Simulation summary

With B2GP-PLYP-D3(BJ)//ωB97X-D3(BJ), we obtain for the gas-phase ion-pair formation e⁻ + SiMe2(NEt2) → SiMe(NEt2)⁺ + CH3⁻ + e⁻ (remark: not checked against measurements) a thermodynamic threshold (T = 0 K) of 9.35 eV.
With B2GP-PLYP-D3(BJ)//ωB97X-D3(BJ), we obtain for the gas-phase dissociative electron attachment e⁻ + SiPh → Si⁻ + Ph (remark: not checked against measurements) a thermodynamic threshold (T = 0 K) of 2.35 eV.
Calculations on Ga on Si's site next to interstitial H in α-quartz SiO2 (P3221) (charge +1, spin 1/2, about C1 symmetry, nucleus: O with 1 Si at 1.60 Å and 1 Ga at 1.74 Å, 3.01 Å from the atom with the most spin) with DD-PBE0 on HSE06 geometries (remark: HSE06, which gave the structure, may spread the hole too far) yield a ¹⁷O hyperfine coupling (A_xx + A_yy + A_zz)/3 of -1.11 MHz, an anisotropic ¹⁷O hyperfine coupling constant b (A∥ = a + 2b) of -4.50 MHz, a ¹⁷O quadrupole coupling constant of -5.79 MHz and a Voronoi spin population of the atom of 0.022 electrons.
With DD-PBE0 on HSE06 geometries, we obtain for a complex of N incorporated on the O sublattice and the In vacancy in IGZO (#10) (Ga and Zn ordered in rows, charge 0, spin 1, on the In site with 6 O at a mean 2.19 Å and the O site with 1 Ga and 3 In at a mean 2.15 Å, about C1 symmetry, nucleus: O with 2 Ga at 1.87 to 2.19 Å and 2 Zn at 1.95 to 1.97 Å, 3.06 Å from the atom with the most spin) (remark: the sign means little, as η is near 1) a ¹⁷O quadrupole coupling constant of 2.61 MHz.
Calculations on gaseous AlH2(OSiH3)⁻ (doublet, anion of: dihydrido(siloxo)aluminium) with ωB97X-D3(BJ) yield a zero-point energy of 1.118 eV, a harmonic frequency of the softest vibrational mode of 34 cm-1 and a highest normal-mode frequency (harmonic) of 2182 cm-1.
With PBE0-D3(BJ)/SMD//B3LYP-D4 with no outer waters, we obtain for the substitution of H2O in [ZrF2(H2O)6]²⁺ by F⁻ to give [ZrF3(H2O)5]⁺ in water (remark: the same calculation in ωB97M-V/SMD missed its lab check; the method's mean absolute error on like measurements is 8.8 log units) a base-10 logarithm of the binding constant K at 25 °C of 21.7.
Calculations on wurtzite GaN doped with Hf (6.25% of cation sites), charge-compensated by cation vacancies (2.08% of cation sites) (fully relaxed Ga44Hf3N48 supercell, one special quasi-random structure) with DFT-LDA (remark: not checked against measurements) yield a stiffened longitudinal acoustic velocity along c of 7.44 km/s.
Calculations on an In atom (neighbours O at 2.05, 2.09, 2.13, 2.18 and 2.39 Å; nearest metal Ga at 3.14 Å; 2.39 Å from the defect) at an O vacancy (charge +1; the missing O was bonded to 2 In, 1 Ga and 1 Zn; nearest metals In at 1.9 Å, Zn at 2.2 Å, In at 2.4 Å, Ga at 2.6 Å and Ga at 3.7 Å) in amorphous In-Ga-Zn oxide (In:Ga:Zn = 2:3:1) with HSE06 on r2SCAN geometries (remark: not checked against measurements; a learned potential made the glass; it may ionize in a larger cell; this method's Ga and In couplings were 30 to 70% too small in two measured radicals; the isotropic part lacks core polarization; this form is never the stable one in HSE06) yield a ¹¹⁵In isotropic hyperfine coupling constant of 87.0 MHz, a ¹¹⁵In HFCC (smallest-magnitude principal component) of 85.0 MHz, a ¹¹⁵In hyperfine coupling tensor principal component (intermediate in magnitude) of 85.0 MHz and a largest-magnitude principal value of the ¹¹⁵In hyperfine tensor of 90.0 MHz.